Compound, Symmetry, Case, Functional, Remark, "Formation energy relative to that of Hf's most stable site (extreme Ru-rich limit, where a native defect costs no energy) [eV]", "Formation energy relative to that of Hf's most stable site (extreme Al-rich limit, where a native defect costs no energy) [eV]", Formation energy relative to that of Hf's most stable site (chemical potentials midway between their two extremes) [eV]
RuAl, Pm-3m, Hf on Ru's site, PBEsol, not checked against measurements; may not be converged with the cell's size, 2.76, 0.48, 1.62